Computed values

Compound	Space group	Method	Modulus of rigidity (G) [GPa]	Young's modulus [GPa]	measured
NbMoO4	P-421m	r2SCAN+U	87	231	-
tetragonal Li2BaSiTe4	I-42m, No. 121	r2SCAN+rVV10	16	40	-
tetragonal AgI	P4/nmm	r2SCAN+rVV10	6	17	AgI (wurtzite, P63mc): shear modulus = 4.39 GPa (298 K, Hill average of measured single-crystal constants, ultrasonic pulse); AgI (β, P63mc): Young's modulus = 12 GPa
tetragonal CuBeSe2	I-42d, No. 122	PBEsol	11	30	-
tetragonal GeP	I4mm	r2SCAN	58	143	-
InAlO3	P63/mmc	r2SCAN+rVV10	99	257	-
monoclinic Sc15Os5C19	Cm, No. 8	r2SCAN+rVV10	123	307	-
rhombohedral Hf6O	R-3, No. 148	r2SCAN	78	197	-
trigonal ScNb4C4N	P3m1, No. 156	r2SCAN	166	417	-
hexagonal BSeCl	P63mc, No. 186	r2SCAN+rVV10	24	59	-
InGaS2	P63mc	r2SCAN+rVV10	20	49	-
Fe3Al2Si3O12	Ia-3d	r2SCAN+U	97	246	shear modulus = 95.2 GPa (almandine garnet), Young's modulus = 241.8 GPa (almandine)
monoclinic titanium(III) oxyfluoride	P21/c, No. 14	r2SCAN+rVV10	57	153	-
InSb2Se2S2Cl	C2/m	r2SCAN+rVV10	20	50	-
rhombohedral AcCuO2	R-3m, No. 166	r2SCAN+U	24	67	-
YCu3Te3	R-3	r2SCAN	15	42	-
PbSn2GeTe4	Cm	r2SCAN+rVV10	21.9	54.2	-
tetragonal CaSn4Se5	I4/m, No. 87	r2SCAN+rVV10	30	76	-
trigonal Mg2HfN2	P-3m1, No. 164	r2SCAN+rVV10	71	180	-
Mg11SnAs8	P-3m1	r2SCAN+rVV10	28	73	-
hexagonal Mg3GaO2	P63/mmc, No. 194	r2SCAN	81	195	-
hexagonal NbRhGe	P-62m, No. 189	r2SCAN+rVV10	88	232	-
rhombohedral Ba9Sn5Br16	R-3m, No. 166	r2SCAN	10	27	-
tetragonal Ta3Ir4Al	P4/mmm, No. 123	r2SCAN	127	332	-